Simulation summary

formula; system; functional; remark; relative energy (rutile = 0) [meV per formula unit]
anatase TiO₂ co-doped with 1 Al and 1 P on Ti sites per 16 formula units; lowest-energy config. found, stress σ = 0; DFT-LDA; "the same calculation in r2SCAN+rVV10 missed its lab check; the rutile cell can't hold a distortion that may lower it; these methods wrongly put other TiO2 phases below rutile"; -21.0
Y-doped anatase TiO₂ with 1 Y on the Ti sublattice and 1 H at interstitial sites per 8 f.u.; lowest-energy config. found, stress σ = 0; HSE06 on r²SCAN+rVV10 geometries; "the same calculation in r2SCAN+rVV10 missed its lab check; these methods wrongly put other TiO2 phases below rutile"; -73.6
anatase TiO₂ co-doped with 2 Sc and 1 Mo on Ti sites per 8 formula units; lowest-energy config. found, stress σ = 0; r²SCAN+rVV10; "this method missed its lab check; these methods wrongly put other TiO2 phases below rutile"; 27.5
anatase TiO2 with 2 Y for Ti and 2 Cl for O in 8 formula units; lowest arrangement found, stress-free; GGA-PBEsol; "the same calculation in r2SCAN+rVV10 missed its lab check; functionals give different forms of the anatase cell; these methods wrongly put other TiO2 phases below rutile"; -7.7
anatase TiO₂ co-doped with 2 In and 2 Sb on Ti sites per 8 formula units; lowest-energy config. found, stress σ = 0; r²SCAN+rVV10; "this method missed its lab check; these methods wrongly put other TiO2 phases below rutile"; 137.7
Ti-site co-substituted α-PbO₂-type TiO₂ (2 In + 1 Mo, 8-f.u. cell); lowest-energy config. found, stress σ = 0; HSE06 on r²SCAN+rVV10 geometries; "the same calculation in r2SCAN+rVV10 missed its lab check; these methods wrongly put other TiO2 phases below rutile; the α-PbO2-type cell's phonons weren't tested"; -38.0
TiO₂ (anatase, 16 f.u.) with 2 of the Ti sites occupied by Y and 1 of the O sites vacant; lowest-energy config. found, stress σ = 0; DFT-LDA; "the same calculation in r2SCAN+rVV10 missed its lab check; the rutile cell is partly reconstructed; the rutile cell can't hold a distortion that may lower it; the anatase cell is probably only metastable; these methods wrongly put other TiO2 phases below rutile"; -20.8
anatase TiO2 with 1 Ga for Ti and 1 interstitial H in 16 formula units; lowest arrangement found, stress-free; r²SCAN+rVV10; "this method missed its lab check; the rutile cell can't hold a distortion that may lower it; these methods wrongly put other TiO2 phases below rutile"; 18.0
anatase TiO₂ co-doped with 1 Mg and 2 Ta on Ti sites per 8 formula units; lowest-energy config. found, stress σ = 0; DFT-LDA; "the same calculation in r2SCAN+rVV10 missed its lab check; these methods wrongly put other TiO2 phases below rutile"; -12.4
TiO₂ (anatase, 12 f.u.) with 2 of the Ti sites occupied by Dy and 1 of the O sites vacant; lowest-energy config. found, stress σ = 0; GGA-PBEsol; "the same calculation in r2SCAN+rVV10 missed its lab check; the rutile cell is partly reconstructed; the rutile cell can't hold a distortion that may lower it; the anatase cell is partly reconstructed; these methods wrongly put other TiO2 phases below rutile"; -70.5
La-doped anatase TiO₂ with 2 La on the Ti sublattice and 2 H at interstitial sites per 8 f.u.; lowest-energy config. found, stress σ = 0; r²SCAN+rVV10; "this method missed its lab check; the rutile cell is probably only metastable; the rutile cell is partly reconstructed; the anatase cell is partly reconstructed; these methods wrongly put other TiO2 phases below rutile"; -152.6
α-PbO₂-phase TiO₂ with 1 Be on the Ti sublattice and 2 F on the O sublattice per 16-f.u. supercell; lowest-energy config. found, stress σ = 0; GGA-PBEsol; "the same calculation in r2SCAN+rVV10 missed its lab check; the rutile cell is partly reconstructed; the rutile cell can't hold a distortion that may lower it; the α-PbO2-type cell is partly reconstructed; these methods wrongly put other TiO2 phases below rutile; the α-PbO2-type cell's phonons weren't tested"; -4.8
α-PbO₂-like TiO₂ with 2 Ti → Ga and 1 O vacancy per 16-formula-unit cell; lowest-energy config. found, stress σ = 0; r²SCAN+rVV10; "this method missed its lab check; these methods wrongly put other TiO2 phases below rutile; the α-PbO2-type cell's phonons weren't tested"; 8.9
anatase TiO₂ co-doped with 1 Mg and 2 Ta on Ti sites per 16 formula units; lowest-energy config. found, stress σ = 0; HSE06 on r²SCAN+rVV10 geometries; "the same calculation in r2SCAN+rVV10 missed its lab check; the rutile cell can't hold a distortion that may lower it; these methods wrongly put other TiO2 phases below rutile"; -79.8
anatase TiO2 with 2 W for Ti and 1 Ti vacancy in 8 formula units; lowest arrangement found, stress-free; r²SCAN+rVV10; "this method missed its lab check; these methods wrongly put other TiO2 phases below rutile"; 49.6
Ti-site co-substituted α-PbO₂-type TiO₂ (1 In + 1 V, 8-f.u. cell); lowest-energy config. found, stress σ = 0; GGA-PBEsol; "the same calculation in r2SCAN+rVV10 missed its lab check; these methods wrongly put other TiO2 phases below rutile; the α-PbO2-type cell's phonons weren't tested"; -44.3
anatase TiO₂ co-doped with 1 Y and 1 P on Ti sites per 8 formula units; lowest-energy config. found, stress σ = 0; r²SCAN+rVV10; "this method missed its lab check; the anatase cell is partly reconstructed; these methods wrongly put other TiO2 phases below rutile"; -15.8
Ti-site co-substituted α-PbO₂-type TiO₂ (1 Al + 1 P, 8-f.u. cell); lowest-energy config. found, stress σ = 0; HSE06 on r²SCAN+rVV10 geometries; "the same calculation in r2SCAN+rVV10 missed its lab check; these methods wrongly put other TiO2 phases below rutile; the α-PbO2-type cell's phonons weren't tested"; 28.0
α-PbO₂-type TiO₂ with 7 Ge substituted for Ti per 8 formula units; quasi-random site occupation (one cell), zero-stress geometry; r²SCAN+rVV10; "this method missed its lab check; these methods wrongly put other TiO2 phases below rutile; the α-PbO2-type cell's phonons weren't tested"; 65.8
brookite TiO₂ with 2 substitutional In_Ti and 1 V_O in 8 formula units; lowest-energy config. found, stress σ = 0; GGA-PBEsol; "the same calculation in r2SCAN+rVV10 missed its lab check; these methods wrongly put other TiO2 phases below rutile; the brookite cell's phonons weren't tested"; -7.9
Te-alloyed anatase TiO₂ with 3 Te on the Ti sublattice per 8 formula units; quasi-random site occupation (one cell), zero-stress geometry; GGA-PBEsol; "the same calculation in r2SCAN+rVV10 missed its lab check; the anatase cell is partly reconstructed; these methods wrongly put other TiO2 phases below rutile"; -33.5
8-formula-unit cell of brookite TiO₂ with 1 Hf substituted for Ti; unstressed; GGA-PBEsol; "the same calculation in r2SCAN+rVV10 missed its lab check; these methods wrongly put other TiO2 phases below rutile; the brookite cell's phonons weren't tested"; -45.1
Gd-doped anatase TiO₂ with 1 Gd on the Ti sublattice and 1 H at interstitial sites per 8 f.u.; lowest-energy config. found, stress σ = 0; DFT-LDA; "the same calculation in r2SCAN+rVV10 missed its lab check; these methods wrongly put other TiO2 phases below rutile"; -35.4
anatase TiO2 with 1 Ca for Ti and 1 O vacancy in 16 formula units; lowest arrangement found, stress-free; GGA-PBEsol; "the same calculation in r2SCAN+rVV10 missed its lab check; the rutile cell can't hold a distortion that may lower it; these methods wrongly put other TiO2 phases below rutile"; -83.4
Ti-site co-substituted α-PbO₂-type TiO₂ (1 Sc + 1 V, 8-f.u. cell); lowest-energy config. found, stress σ = 0; r²SCAN+rVV10; "this method missed its lab check; these methods wrongly put other TiO2 phases below rutile; the α-PbO2-type cell's phonons weren't tested"; -40.5
α-PbO₂-phase TiO₂ with 1 Sc on the Ti sublattice and 1 F on the O sublattice per 8-f.u. supercell; lowest-energy config. found, stress σ = 0; DFT-LDA; "the same calculation in r2SCAN+rVV10 missed its lab check; these methods wrongly put other TiO2 phases below rutile; the α-PbO2-type cell's phonons weren't tested"; -19.4
α-PbO₂-phase TiO₂ with 2 Sc on the Ti sublattice and 2 F on the O sublattice per 8-f.u. supercell; lowest-energy config. found, stress σ = 0; HSE06 on r²SCAN+rVV10 geometries; "the same calculation in r2SCAN+rVV10 missed its lab check; these methods wrongly put other TiO2 phases below rutile; the α-PbO2-type cell's phonons weren't tested"; -9.2
Ti-site co-substituted α-PbO₂-type TiO₂ (4 Sc + 4 Ta, 8-f.u. cell); lowest-energy config. found, stress σ = 0; DFT-LDA; "the same calculation in r2SCAN+rVV10 missed its lab check; these methods wrongly put other TiO2 phases below rutile; the α-PbO2-type cell's phonons weren't tested"; -54.1
8-formula-unit cell of brookite TiO₂ with 4 Ce substituted for Ti; quasi-random site occupation (one cell), zero-stress geometry; GGA-PBEsol; "the same calculation in r2SCAN+rVV10 missed its lab check; the rutile cell is partly reconstructed; the brookite cell is partly reconstructed; these methods wrongly put other TiO2 phases below rutile; the brookite cell's phonons weren't tested"; -99.9
Zr-alloyed anatase TiO₂ with 3 Zr on the Ti sublattice per 8 formula units; quasi-random site occupation (one cell), zero-stress geometry; GGA-PBEsol; "the same calculation in r2SCAN+rVV10 missed its lab check; these methods wrongly put other TiO2 phases below rutile"; -72.8
Zr-alloyed anatase TiO₂ with 5 Zr on the Ti sublattice per 8 formula units; quasi-random site occupation (one cell), zero-stress geometry; HSE06 on r²SCAN+rVV10 geometries; "the same calculation in r2SCAN+rVV10 missed its lab check; these methods wrongly put other TiO2 phases below rutile"; -94.9
anatase TiO₂ supercell of 8 formula units containing 1 substitutional Mg (Ti site) and 1 interstitial Mg; lowest-energy config. found, stress σ = 0; r²SCAN+rVV10; "this method missed its lab check; these methods wrongly put other TiO2 phases below rutile"; -37.3